First-principles data

Calculations on orthorhombic lead scandium antimonate (Imm2) with HSE06 yield a calculated least direct gap of 4.15 eV, a calculated band gap with spin-orbit coupling of 3.70 eV, a density of 8.32 g/cm³ and an energy above competing phases of 37 meV/atom.
In experiments on ScSi (Cmcm), the density is 3.363 g/cm³ (X-ray). With revTPSS, we obtain for CrB-type scandium monosilicide a density of 3.41 g/cm³ and a states at Fermi level of 0.51 per eV per atom.
With r²SCAN, we obtain for Te2SeO7 (Pmn21) a volume of 15.7 Å³/atom.
Calculations on rock-salt lutetium monotelluride (Fm$\bar{3}$m) with r2SCAN+rVV10 yield a bulk modulus of 75 GPa.